Simulation summary

gaseous Al(CH3)Br2, 10 Pa in 100 Pa of N2
functional: unimolecular rate theory on CCSD(T)//PBE0-D3(BJ)
remark: the same calculation in ωB97M-V missed its lab check on main-group rates
log₁₀ k<sub>uni</sub>,tot (s⁻¹), upper bound for one-step decomposition at T = 100 °C: -30.2
log₁₀ k<sub>uni</sub>,tot (s⁻¹), upper bound for one-step decomposition at T = 200 °C: -20.2

gaseous CH2CCHNH2, 10 Pa in N<sub>2</sub> carrier gas at 100 Pa
functional: unimolecular rate theory on ωB97M-V//PBE0-D3(BJ)
remark: this method missed its lab check on main-group rates; faster routes may be missing
log₁₀ k<sub>uni</sub>,tot (s⁻¹), upper bound for one-step decomposition at T = 100 °C: -27.7
log₁₀ k<sub>uni</sub>,tot (s⁻¹), upper bound for one-step decomposition at T = 200 °C: -18.0
log₁₀ k<sub>uni</sub>,tot (s⁻¹), upper bound for one-step decomposition at T = 300 °C: -11.8
log₁₀ k<sub>uni</sub>,tot (s⁻¹), upper bound for one-step decomposition at T = 400 °C: -7.6
minimum possible temperature for the overall single-step unimolecular decomposition rate to reach 0.01 s⁻¹: 620 °C